Computed values

- Sc2Pd2HgAu [Amm2]: HSE06 calculated electronic band gap 0.0 eV